Computed values

We ran r2SCAN+rVV10//rev-vdW-DF2 on H elimination from adsorbed CH3NCH to adsorbed CH2NCH on Si-terminated IrSi(011) (lattice axes b < a < c) carrying 7.6 preadsorbed Si/nm² (slab area 1.57 × 10⁻¹⁴ cm² per cell) (remark: the same calculation in rev-vdW-DF2 missed its lab check on clean surfaces' barriers; the surface itself rearranges) and found that its transition-state energy relative to the adsorbed reactant is 1.16 eV, its reverse Ea relative to isolated adsorbed products is 0.84 eV and its transition-state energy relative to that on the clean surface, both referenced to the gas phase is -1.28 eV.

When the reaction Ni(CH3CH(CH2)CH3)Cl* → Ni(CH3C(CH2)CH3)Cl* + H* on Al-terminated Ni2Al3(10-11) is calculated with RPBE//rev-vdW-DF2 (remark: the barrier may be too low, as DFT didn't follow the whole path), the transition-state energy relative to the adsorbed reactant is 0.38 eV.

When CH2OH* → HCHO* + H* on Si/Ti-terminated Ti5Si3(0001) is calculated with rev-vdW-DF2 (remark: this method missed its lab check; the program warned about an electronic state), the transition-state energy relative to the adsorbed reactant is 0.58 eV.

When the reaction AlH2(acac)* → AlH(acac)* + H* on Al/Ru-terminated RuAl(110) (acac: acetylacetonate) is calculated with RPBE//rev-vdW-DF2 (remark: the top lies below the separated reactants or products), the transition-state energy relative to the adsorbed reactant is 0.10 eV and the apparent activation barrier, referenced to the gas-phase reactant is -2.78 eV.

When the reaction AlH(CH3)2* → Al(CH3)2* + H* on Al-terminated γ-TiAl(110) precovered with 17.5 Al per nm² (slab area 1.37 × 10⁻¹⁴ cm² per cell) is calculated with optB88-vdW//rev-vdW-DF2 (remark: the same calculation in rev-vdW-DF2 missed its lab check on clean surfaces' barriers; an adsorbed state may be short-lived), the transition-state energy relative to the adsorbed reactant is 0.57 eV and the reverse Ea relative to isolated adsorbed products is 0.24 eV.

When the reaction Zr(CH3)2(Cp)* → Zr(CH3)(Cp)* + CH3* on Si-terminated ZrSi2(021) (axes c < a < b) is calculated with rev-vdW-DF2 (remark: this method missed its lab check), the transition-state energy relative to the adsorbed reactant is 0.13 eV.

We ran rev-vdW-DF2 on MoI4* dissociation to MoI3* + I* over Si-precovered, Si-terminated tetragonal MoSi2(112) (16.9 adatoms/nm²) (slab area 1.24 × 10⁻¹⁴ cm² per cell) (remark: this method missed its lab check on clean surfaces' barriers; the surface itself rearranges; the layer rearranges into a lower form than its reference; the layer has a lower arrangement that the search missed; counts from the reactant's rearranged layer) and found that its transition-state energy relative to the adsorbed reactant is 0.28 eV.

When the reaction Ir(MeCp)(cod)* → Ir(cyclo[C(CH2)CHCHCHCH])(cod)* + H* on Ir(111) precovered with 3.7 NH per nm² (1.61 nm² cell, cod: 1,5-cyclooctadiene) is calculated with r2SCAN+rVV10//rev-vdW-DF2 (remark: the same calculation in rev-vdW-DF2 missed its lab check on clean surfaces' barriers; the layer has a lower arrangement that the search missed; the search may have missed a lower arrangement of the layer), the transition-state energy relative to the adsorbed reactant is 1.11 eV.